Simulation summary

Compound & Space group & System & Theory & Remark & Change in work of separation per Si solute atom vs. the undoped crystal, without surface relaxation [eV] & Critical stress σ$_c$ for rigid cleavage, estimated at the r²SCAN peak-stress opening [GPa] & Relative change in peak traction compared with the pure crystal, estimated at the r2SCAN peak opening [%] \\
\hline
CoSi2 & Fm-3m & cleavage through a sheet of Si on Co sites in the (111) plane, fluorite-type structure, 2.05 Si per nm² or 1 per 4 primitive cells of the plane, neutral cell, cut between atomic planes 1.53 Å apart, with Si outermost on both sides & RPBE on rescaled r2SCAN geometries & not checked against measurements & -0.60 & 24.8 & -1.6 \\
AlN & P63mc & cleavage through a sheet of Si on N sites in the (10-10) plane, wurtzite structure, 1.62 Si per nm² or 1 per 4 primitive cells of the plane, neutral cell, cut between atomic planes 1.79 Å apart, with Al and N outermost on both sides & r2SCAN+rVV10 on r2SCAN geometries & not checked against measurements & -3.25 & 40.6 & -10.5 \\